DFT results

At the r2SCAN meta-GGA level, CaZnGa2Al [#119] shows an avg. Im ε_inter for λ from 800 to 2500 nm of 16.

According to r2SCAN meta-GGA, TiMo2 [I4/mmm] has an avg. Im ε_inter for λ from 800 to 2500 nm of 41.

At the r2SCAN meta-GGA level, BaPtZn2P [#107] shows an avg. Im ε_inter for λ from 800 to 2500 nm of 9.1.

According to r2SCAN meta-GGA, Hf4NiAuP2 [#6] has an avg. Im ε_inter for λ from 800 to 2500 nm of 31.

At the r2SCAN meta-GGA level, NbMoB [#63] shows an avg. Im ε_inter for λ from 800 to 2500 nm of 40.

At the r2SCAN meta-GGA level, IrPdGe2 [#31] shows an avg. Im ε_inter for λ from 800 to 2500 nm of 16.

At the r2SCAN meta-GGA level, HfZr2Pd9 [P4/mmm] shows an avg. Im ε_inter for λ from 800 to 2500 nm of 12.

At the r2SCAN meta-GGA level, Sc2InSn [#123] shows an avg. Im ε_inter for λ from 800 to 2500 nm of 19.

According to r2SCAN meta-GGA, CaLa2Sn5 [Cmcm] has an avg. Im ε_inter for λ from 800 to 2500 nm of 37.

At the r2SCAN meta-GGA level, TiPtCu [Cmcm] shows an avg. Im ε_inter for λ from 800 to 2500 nm of 22.

According to r2SCAN meta-GGA, Zr2GaSb3 [#115] has an avg. Im ε_inter for λ from 800 to 2500 nm of 19.

At the r2SCAN meta-GGA level, YCo2B2C [#139] shows an avg. Im ε_inter for λ from 800 to 2500 nm of 33.

At the r2SCAN meta-GGA level, HfAgZn11 [#12] shows an avg. Im ε_inter for λ from 800 to 2500 nm of 45.

According to r2SCAN meta-GGA, Ir2CrAl [#123] has an avg. Im ε_inter for λ from 800 to 2500 nm of 35.

At the r2SCAN meta-GGA level, Hf3Rh2CuZn3 [#189] shows an avg. Im ε_inter for λ from 800 to 2500 nm of 49.

According to r2SCAN meta-GGA, DyAgPb [#186] has an avg. Im ε_inter for λ from 800 to 2500 nm of 16.

At the r2SCAN meta-GGA level, ZrRu6P4 [#187] shows an avg. Im ε_inter for λ from 800 to 2500 nm of 28.

According to r2SCAN meta-GGA, Ti3Co2In [#123] has an avg. Im ε_inter for λ from 800 to 2500 nm of 42.

At the r2SCAN meta-GGA level, Ti2VGa [#123] shows an avg. Im ε_inter for λ from 800 to 2500 nm of 30.

According to r2SCAN meta-GGA, Rh5B2 [C2/c] has an avg. Im ε_inter for λ from 800 to 2500 nm of 77.

At the r2SCAN meta-GGA level, CeNiP2 [#119] shows an avg. Im ε_inter for λ from 800 to 2500 nm of 21.

According to r2SCAN meta-GGA, ZrPd6Si4 [P-6m2] has an avg. Im ε_inter for λ from 800 to 2500 nm of 31.

According to r2SCAN meta-GGA, Ba3Pd8Bi [R3m] has an avg. Im ε_inter for λ from 800 to 2500 nm of 24.

At the r2SCAN meta-GGA level, YPd14Sb [#123] shows an avg. Im ε_inter for λ from 800 to 2500 nm of 53.